DFT-r2SCAN predicts that CsPb2F5 (I4/mmm) (+0.8% uniaxial strain along [100]) has a c-axis lattice parameter of 13.83 Å, a volumetric mass density of 6.863 g/cc, a ⟨dNN⟩ of 2.451 Å, a minimum first-shell coordination distance d_min of Pb of 2.316 Å, a longest Pb–neighbour distance in the first coordination sphere of 2.412 Å and an average transverse strain of -0.234 %.

DFT-PBEsol predicts that O6PbSn3 (R3) (remark: doubtful) has a c-axis lattice parameter of 20.63 Å.

DFT-r2SCAN gives HgMgS2 (P-4m2) (under uniaxial strain of -2% in the [100] direction) a c-axis lattice parameter of 5.800 Å, a volumetric mass density of 4.974 g/cc, a ⟨dNN⟩ of 2.473 Å, a minimum first-shell coordination distance d_min of S of 2.441 Å, a longest S–neighbour distance in the first coordination sphere of 2.566 Å and an average transverse strain of 0.747 %.

DFT-r2SCAN gives CaS4Sr3 (P4/mmm) (biaxially strained by -1.5% in the (100) plane) a c-axis lattice parameter of 11.73 Å, a volumetric mass density of 3.442 g/cc, a ⟨dNN⟩ of 2.900 Å, a minimum first-shell coordination distance d_min of Sr of 2.894 Å, a longest Sr–neighbour distance in the first coordination sphere of 3.011 Å and a lattice strain perpendicular to the (100) planes of 0.960 %.